Task: estimate the hybrid DFT (HSE06) result for Mn(Ge) in Ge (germanium) (remark: a charge may not be stable; a further charge may be stable; this method missed its lab check).
Answer: lowest stable charge state -2 e